pristine Mo(110), reaction MoO2Cl2 → MoOCl2* + O* at a full inhibitor layer of octylphosphonic acid (bound by OctPO3H2 → PC8H18O3* + ½ H2; 5.9 per nm²), 1.54 nm² cell by r2SCAN+rVV10 (remark: not checked against measurements; a structure isn't fully relaxed; from a constrained structure, not a true saddle; the inhibitors move aside, over an unknown barrier) => E_TS relative to the separated reactants 3.34 eV, reaction barrier from the adsorbed state 3.94 eV, transition-state energy difference between the inhibited and uninhibited surfaces (inhibited − uninhibited, each at its best site) 8.50 eV
bare Ru(0001), reaction C6H18NSi2* → CH2* + C5H16NSi2* at a full inhibitor layer of hexamethyldisilazane (bound by SiMe3(NHSiMe3) → Si2C6H18N* + ½ H2; 1.9 per nm²), 1.57 nm² cell by transition-state theory on rev-vdW-DF2//r2SCAN+rVV10 (remark: r2SCAN+rVV10 missed its lab check on layers' densities and losses; with estimated vibrations) => Arrhenius E_a of the forward reaction at 250 °C 0.12 eV, lg(k_forward/s⁻¹) at 250 °C 11.7, log10 of the site-normalized forward reaction rate in s⁻¹ at 250 °C, treating the reaction as irreversible 11.7
a-Al2O3 with an OH site density of 7.2 sites/nm², MoO2Cl2 adsorbed on a full inhibitor layer of (dimethylamino)dimethyl(octyl)silane (bound by SiMe2(nOct)(NMe2) + H* → SiC10H23* + C2H7N; 2.7 per nm²), less one molecule per cell,, 1.11 nm² cell, gas at 10 Pa by transition-state theory on HSE06-D3(BJ)//r2SCAN+rVV10 (remark: not checked against measurements; it binds more strongly between the inhibitors; one patch of a glass that a learned potential made; rates may be too high at low temperature; the slab has a lower form; with estimated vibrations) => common logarithm of the fraction of sites occupied by the intact molecule at equilibrium at 400 °C, disregarding reactions -8.6
clean c-TaN(100), distorted, full inhibitor layer of trimethoxy(propyl)silane (bound by Si(nPr)(OMe)3 → SiC6H15O3* + ½ H2), 1.54 nm² cell, 1.3 molecules per nm² by r2SCAN+rVV10 (remark: its electronic state is in doubt) => mean surface-adsorbate Si-N bond length 1.78 angstrom, mean surface-adsorbate C-Ta bond length 2.36 angstrom, mean surface-adsorbate O-Ta bond length 2.18 angstrom, mean fragment charge (Bader) for the largest adsorbed piece of a molecule -0.50 e, change in cell dipole moment relative to the uninhibited surface, positive with the positive end outward 0.74 e Å
pristine Pt(111), reaction Hf(MeCp)2Me(OMe) → Hf(MeCp)2(OMe)* + Me* (Hf(MeCp)2Me(OMe) = methoxo(methyl)bis(methylcyclopentadienyl)hafnium), 1.07 nm² cell, gas at 10 Pa by transition-state theory on optB88-vdW//r2SCAN+rVV10 (remark: r2SCAN+rVV10 missed its lab check on sticking probabilities; a higher saddle may lie on the way; an approximate top, which may be no true saddle; its electronic state is in doubt; the saddle may be that of another motion; with estimated vibrations) => log10 of the net rate per site in s⁻¹ at 150 °C, ignoring competing reactions 4.1, log10 of the net rate per site in s⁻¹ at 250 °C, ignoring competing reactions 4.1, log10 of the net rate per site in s⁻¹ at 350 °C, ignoring competing reactions 4.0, log10 of the net rate per site in s⁻¹ at 450 °C, ignoring competing reactions 4.0
a-HfO2 surface (6.7 OH·nm⁻²) after conversion of Mo(CO)6 to Mo(CO)5* with CO evolution, H2 adsorbed, 1.19 nm² cell by transition-state theory on optB88-vdW//r2SCAN+rVV10 (remark: not checked against measurements; one patch of a glass that a learned potential made) => log10(k_des/s⁻¹) for molecular desorption at 150 °C 12.8, log10(k_des/s⁻¹) for molecular desorption at 250 °C 12.9, log10(k_des/s⁻¹) for molecular desorption at 350 °C 13.0, log10(k_des/s⁻¹) for molecular desorption at 450 °C 13.0
pristine W(110), reaction Hf(NMe2)4 → C8H23HfN4* + H* (by C-H scission; Hf(NMe2)4 = tetrakis(dimethylamido)hafnium) at a full inhibitor layer of (dimethylamino)dimethyl(octyl)silane (bound by SiMe2(nOct)(NMe2) → SiC11H26N* + CH3*; 1.3 per nm²), less one molecule per cell,, 1.48 nm² cell, gas at 10 Pa by transition-state theory on r2SCAN+rVV10 (remark: not checked against measurements; with estimated vibrations) => Arrhenius activation energy of the reaction from the adsorbed state at 250 °C 0.36 eV, log10 of the pre-exponential factor for the reaction from the adsorbed state in s⁻¹ at 250 °C 8.5, log10 of the first-order rate constant for reaction of the adsorbed species, in s⁻¹, at 250 °C 5.0, log10 of the rate constant of the reverse reaction in s⁻¹ at 250 °C -11.7, log10 of the fraction of impinging molecules that react at 250 °C -4.1
clean (100) surface of TiN, reaction [C4H7O2]* + Mo(CO)6 → [C4H7O2]Mo(CO)5* + CO at a full inhibitor layer of butanoic acid (bound by nPrCOOH → C4H7O2* + ½ H2; 5.6 per nm²), 1.78 nm² cell, gas at 10 Pa by transition-state theory on r2SCAN+rVV10 (remark: not checked against measurements; from a constrained structure, not a true saddle; with estimated vibrations) => log10 of the first-order rate constant for reaction of the adsorbed species, in s⁻¹, at 250 °C -46.3
amorphous SiO2 with 4.1 OH per nm², reaction O-H* + Ru(EtCp)2 → O-Ru(EtCp)* + EtCpH (Ru(EtCp)2 = bis(ethylcyclopentadienyl)ruthenium) at a full inhibitor layer of (tert-butyl)(dimethylamino)dimethylsilane (bound by SiMe2(tBu)(NMe2) + H* → SiC6H15* + C2H7N; 2.1 per nm²), less one molecule per cell,, 1.45 nm² cell by ωB97M-V//r2SCAN+rVV10 (remark: not checked against measurements; a higher saddle may lie on the way; an unconfirmed saddle; one patch of a glass that a learned potential made; the slab has a lower form) => E_TS relative to the separated reactants 1.56 eV, reaction barrier from the adsorbed state 2.62 eV
disordered RuO2 layer on Ru(0001), with 3.8 OH per nm² (a model of ruthenium's native oxide), carrying the product of O-H* + Mo(NMe2)4 → O-Mo(NMe2)3* + HNMe2, H2 adsorbed, 1.57 nm² cell by RPBE//r2SCAN+rVV10 (remark: not checked against measurements; its electronic state is in doubt; one patch of a glass that a learned potential made; the precursor's own reaction is doubtful) => molecular adsorption energy, E(surface + molecule) − E(surface) − E(molecule) -0.03 eV
amorphous MoO3 with 4.1 OH per nm² (a model of molybdenum's native oxide), reaction [C2H3O2]* + MoO2Cl2 → Cl* + [C2H3O2]MoO2Cl* at a full inhibitor layer of acetic acid (bound by AcOH + OH* → C2H3O2* + H2O; 4.1 per nm²), less one molecule per cell,, 1.46 nm² cell by HSE06-D3(BJ)//r2SCAN+rVV10 (remark: not checked against measurements; a structure isn't fully relaxed; from a constrained structure, not a true saddle; one patch of a glass that a learned potential made; the reference layer relaxed to a lower form) => E_TS relative to the separated reactants -0.34 eV, reaction barrier from the adsorbed state 0.34 eV
4H-SiC(0001) with 1 ML of OH (one atop each surface Si), reaction O-H* + Hf(OtBu)4 → O-Hf(OtBu)3* + tBuOH (Hf(OtBu)4 = tetrakis(tert-butoxo)hafnium), 1.80 nm² cell by ωB97M-V//r2SCAN+rVV10 (remark: not checked against measurements; on the hexagonally stacked one of this polytype's two terraces) => reaction energy including product desorption, relative to the separated reactants -1.71 eV
bare Cu(111), reaction AlHMe2 → AlMe2* + H* (AlHMe2 = hydridodimethylaluminium) at a full inhibitor layer of aniline (bound by aniline → C6H6N* + ½ H2; 5.4 per nm²), less one molecule per cell,, 1.48 nm² cell, gas at 10 Pa by transition-state theory on rev-vdW-DF2//r2SCAN+rVV10 (remark: not checked against measurements; assumes that the H is carried off; with estimated vibrations) => log10 of the net rate per site in s⁻¹ at 150 °C, ignoring competing reactions 4.5, log10 of the net rate per site in s⁻¹ at 250 °C, ignoring competing reactions 4.5, log10 of the net rate per site in s⁻¹ at 350 °C, ignoring competing reactions 4.4
amorphous WO3 with 4.1 OH per nm² (a model of tungsten's native oxide), reaction C4H10O3P* + H* → BuPO3H2 at a full inhibitor layer of butylphosphonic acid (bound by BuPO3H2 + OH* → PC4H10O3* + H2O; 1.4 per nm²), 1.46 nm² cell by ωB97M-V//r2SCAN+rVV10 (remark: r2SCAN+rVV10 missed its lab check on layers' densities and losses; one patch of a glass that a learned potential made; the reference surface relaxed to a lower form) => activation barrier 0.22 eV, energy of reaction to the adsorbed products 0.18 eV, E_rxn, separated final state 2.66 eV, energy required to desorb the gaseous product 2.48 eV
adsorbate-free (010) face of NiSi (Miller indices referred to the Pnma cell with b shortest), MoO2Cl2 adsorbed on a full inhibitor layer of (dimethylamino)trimethylsilane (bound by SiMe3(NMe2) → SiC5H14N* + ½ H2; 0.9 per nm²), 1.13 nm² cell by transition-state theory on rev-vdW-DF2//r2SCAN+rVV10 (remark: not checked against measurements; the slab has a lower form; with estimated vibrations) => Arrhenius desorption activation energy of the intact molecule at 400 °C 2.16 eV, log10(k_des/s⁻¹) for molecular desorption at 250 °C -2.6, log10(k_des/s⁻¹) for molecular desorption at 400 °C 2.0, log10(k_des/s⁻¹) for molecular desorption at 550 °C 5.0
amorphous Ta2O5 with 4.7 OH per nm² after RuCpEt(CO)2 chemisorption by O-H* + RuCpEt(CO)2 → O-Ru(C5H5)(CO)2* + C2H6, reaction Ru(C5H5)(CO)2* + H2 → RuH(CO)2* + CpH, 1.27 nm² cell by rev-vdW-DF2//r2SCAN+rVV10 (remark: not checked against measurements; a higher saddle may lie on the way; one patch of a glass that a learned potential made; the slab has a lower form) => reaction barrier from the adsorbed state 1.29 eV, E_TS relative to the separated reactants 1.22 eV